diffusion of the pair of substitutional C and a vacancy on N sites along the Σ5 (210)[001] symmetric tilt grain boundary in rock-salt TiN by DFT-r2SCAN (remark: not checked against measurements) -> ΔE_seg (reference: same defect in bulk TiN, negative = segregation favored) -0.05 eV